compound & symmetry & functional & volume [Å³/atom] \\
\hline
orthorhombic Ba3 Te7 Th1 & Imm2, #44 & r2SCAN+rVV10 & 38.4 \\